crystal  system  functional  remark  result
reaction Al(dmap)(CH3)* → Al(dmap)* + CH3* on Al-terminated Ni2Al3(10-11)  dmap: 1-dimethylamino-2-propoxide  r2SCAN+rVV10//rev-vdW-DF2  this method puts whole depositions too far uphill  reaction energy (each species adsorbed separately) -0.02 eV
surface decomposition of AlHF* to AlH* + F* on the Al termination of NiAl(100)  -  optB88-vdW//rev-vdW-DF2  this method puts whole depositions too far uphill  reaction energy (each species adsorbed separately) -0.34 eV
InN(000-1) with adsorbed H  reaction H* + H* → H2(g) (recombinative desorption) at two neighbouring top atoms (N-H and N-H), θ(H) = 3/4, in-plane cell area 1.30 nm²  r2SCAN+rVV10  not checked against measurements  reaction energy (to the separated products) 4.73 eV
reaction SiH2Cl2* → SiHCl2* + H* on Si-terminated IrSi(011) (axes b < a < c) precovered with 2.5 CH2CHCH2 per nm²  1.57 nm² surface supercell  rev-vdW-DF2  not checked against measurements  reaction energy (each species adsorbed separately) -1.48 eV
surface reaction PtF2_ads → PtF_ads + F_ads on single-crystal Pt(111)  -  r2SCAN+rVV10//rev-vdW-DF2  this method puts whole depositions too far uphill  reaction energy (each species adsorbed separately) 0.13 eV
amorphous TeO2 network  reaction Te-O + NH3 → Te-NH2 + H-O of one molecule with one Te-O bond, for one representative 2.03 Å Te–O bond, attacked Te coordinated by 4 O, leaving O by 2 Te, Te–O–Te angle 123°  r2SCAN+rVV10  this method missed its lab check on reaction energies; a learned potential made the glass; other bonds change too; the attacked bond doesn't fully break; the search may have missed a lower form  reaction energy (from the free gas and the empty glass, negative if favourable) 1.67 eV
α-cristobalite SiO2(101) slab terminated by 4.9 single Si–OH groups per nm² of surface  etch step (*O)2SiCl2 + HCl(g) + H2O(g) → (*O)SiCl3 + *OH + H2O(g) (HCl breaking the Si-O back bond, with H2O as the proton's relay; once the site has reacted with 1 HCl), 1.63 nm² supercell  HSE06-D3(BJ)//r2SCAN+rVV10 with a CCSD(T) cluster correction  not checked against measurements  reaction energy (from the separated reactants to the separated products) 0.72 eV; reaction energy (from the separated reactants to the adsorbed products, before desorption) 0.16 eV
reaction (Cp)* → cyclo[CCHCHCHCH]* + H* on Ir(211) precovered with 5.5 O per nm²  1.09 nm² surface supercell  r2SCAN+rVV10//rev-vdW-DF2  not checked against measurements  reaction energy (each species adsorbed separately) 0.09 eV
SiH3CH3* → SiH2CH3* + H* on I-precovered, Si-terminated TaSi2(10-12) (6.5 I/nm²)  1.53 nm² surface supercell  r2SCAN+rVV10//rev-vdW-DF2  not checked against measurements; the surface itself rearranges; an adsorbed state may be short-lived; the search may have missed a lower arrangement of the layer  reaction energy (each species adsorbed separately) 0.60 eV
clean GaAs(111)A-2×2  reaction GaCl3(g) → GaCl2* + Cl* (dissociative adsorption; GaCl2 goes to the As atom and Cl to the Ga atom) at two bonded surface atoms (bare Ga and bare As), 1.66 nm² cell  rev-vdW-DF2//r2SCAN+rVV10  not checked against measurements; other bonds change too  reaction energy (from the separated reactants to the product) -1.98 eV
ScF3(100) at its fivefold site  ligand transfer F* + BCl3 → Cl* + BFCl2, which hands Cl to a top Sc atom (originally bonded to 5 F; already with 2 Cl in place of as many F), 1.62 nm² cell  RPBE//r2SCAN+rVV10  not checked against measurements; other bonds change too  reaction energy (from the separated reactants to the separated products) -0.41 eV; reaction energy (from the separated reactants to the adsorbed products, before desorption) -0.65 eV; desorption energy of the gaseous product 0.23 eV
elementary step CHCHCHCCHCH* + O* → CHCHCCHCHC* + OH* on Rh(100)  -  optB88-vdW//rev-vdW-DF2  not checked against measurements  reaction energy (each species adsorbed separately) -0.11 eV
otherwise clean Ge(001)-2×1  reaction NH* → N* + H* (decomposition of an adsorbed fragment; the group's H moves to a surface Ge atom that is bonded to its site) bridging neighbouring atoms of two dimers in one row (Ge and Ge), 2.56 nm² cell  RPBE//r2SCAN+rVV10  not checked against measurements; the surface rearranged as it relaxed  reaction energy 1.03 eV
organosilicate glass (SiCOH) with CH3/Si = 1 (Si22C22O33H66 model)  reaction Si-CH3 + CH3OH → Si-OCH3 + CH4 of one molecule with one Si-CH3 bond, attack at the Si of one SiO2C2 unit, 1.85 Å bond picked for low saddle-point energy, leaving C attached to 3 H and 1 Si at 111°, 111° and 112° to this bond  r2SCAN+rVV10  this method missed its lab check on reaction energies; the glass is a bond-switching model  reaction energy (from the free gas and the empty glass, with the by-product removed to the gas, negative if favourable) -1.30 eV
surface reaction CHCNH* → CHCN* + H* over θ-CuAl2(101) (Al/Cu termination)  -  optB88-vdW//rev-vdW-DF2  not checked against measurements  reaction energy (each species adsorbed separately) -0.29 eV
the reaction Hf(CpH)(NH2)Cl* → Hf(NH2)Cl* + CpH* on Hf/N-terminated HfN(100)  -  r2SCAN+rVV10//rev-vdW-DF2  this method puts whole depositions too far uphill  reaction energy (each species adsorbed separately) 0.32 eV